First-principles data

LiFeCl4 [Cmmm]; HSE06 hybrid DFT; computed band gap 2.8 eV
ZrW2S5Se [Cm], +2.25% biaxial strain in the (001) plane, other dimensions held; HSE06 hybrid DFT; computed band gap 0.0 eV
Cd2Zn2S3Se [Pm]; WC; computed band gap 1.1 eV
HfZr2 [P6/mmm], -1.5% biaxial strain in the (0001) plane; rev-vdW-DF2; computed band gap 0.0 eV [expt.: unstrained HfZr2 (phase not stated): band gap 0 eV (a metal, no gap)]
NbWO4 [Pm]; vdW-DF2; computed band gap 0.0 eV
Be2SnSiP4 [I-4], +3% biaxial strain in the (001) plane, other dimensions held; optB86b-vdW; computed band gap 1.0 eV
ZrTi2Ru3 [P4/mmm]; HSE06 hybrid DFT; computed band gap 0.0 eV
LiAgAl2Te2Se2 [C2]; DFT-LDA; computed band gap 1.2 eV
Sc6In2O [Fm-3m]; HSEsol; computed band gap 0.0 eV
Ti3Sn2S5Se5 [P3m1], at the lattice parameters of Hf3Sn2S5Se5; HSE06+D3(BJ); computed band gap 0.6 eV
Ca3Al2Te6 [R3], -3% biaxial strain in the (0001) plane, other dimensions held; r2SCAN meta-GGA; computed band gap 1.5 eV
MgYPt2 [P4/mmm]; HSE06 hybrid DFT; computed band gap 0.0 eV
Bi2Sb2SSeTe4 [Cm], +2% [001] uniaxial strain; optB86b-vdW; computed band gap 0.4 eV
Cu2ZnSiS2Te2 [C2]; r2SCAN meta-GGA; computed band gap 1.1 eV
CaAuSi [P4/nmm]; SCAN; computed band gap 0.0 eV
MgZnS2 [Pmc2_1]; evGW0@r2SCAN; computed band gap 4.6 eV
Ca2MgN2 [C2/m], +1% biaxial strain in the (001) plane, other dimensions held; r2SCANh; computed band gap 1.2 eV
ZrTiCl6 [Fm-3m]; vdW-DF-C09 (remark: not the ground state); computed band gap 0.0 eV
LaYV2O8 [I-4m2]; SOGGA11-X; computed band gap 6.7 eV
BeCd3Te4 [I-42m]; HSEsol; computed band gap 1.9 eV
MgPd2Ag [Fm-3m]; HSE03; computed band gap 0.0 eV
Th2N2Se [P-3m1], +2% [1-100] uniaxial strain; HSE06 hybrid DFT; computed band gap 2.4 eV
1T-HfSe2, under +5.4% shear between [1-100] and [11-20]; HSEsol; computed band gap 0.8 eV [expt.: unstrained HfSe2 (P-3m1): band gap 1.13 eV]
RuSn [Pm-3m], on the lattice of RuAl; rSCAN; computed band gap 0.0 eV